Computed values

We ran r2SCAN on the (100) facet of NiGeP in P2₁/c (no spin) and found that its surface energy is 0.93 J/m2. When the (101̄0) facet of zincite (zinc(II) oxide) is calculated with r²SCAN+U, the surface energy is 1.11 J/m2. When the (115) facet of Ta₂Nb₂Pd in Fmmm is calculated with r2SCAN, the surface energy is 2.31 J/m2. We ran r2SCAN on the (114) facet of ScNi₁₂Sn₃ in P4/mmm and found that its surface energy is 1.64 J/m2. When the (101) facet of Nb₄GaB in Cmcm is calculated with r2SCAN, the surface energy is 2.29 J/m2. When the (201) surface of La4ON3 in Cmmm is calculated with r2SCAN, the surface energy is 0.73 J/m2. When the (110) facet of Pd₂Se in Pnma is calculated with r²SCAN+rVV10, the surface energy is 0.79 J/m2. When the (110) facet of SrH(OH) in P4/nmm is calculated with r2SCAN, the surface energy is 0.50 J/m2. We ran r2SCAN on the (210) facet of cadmium orthogermanate in Pnma and found that its surface energy is 0.55 J/m2. We ran r2SCAN on the (010) facet of Ca₂Rh₃Sn₅ in Cmc2₁ and found that its surface energy is 0.91 J/m2. When the (331) facet of antifluorite rubidium monoxide in Fm3̄m is calculated with r2SCAN, the surface energy is 0.25 J/m2. When the (0001) facet of strontium zinc oxide in P3₁21 is calculated with r2SCAN, the surface energy is 1.02 J/m2.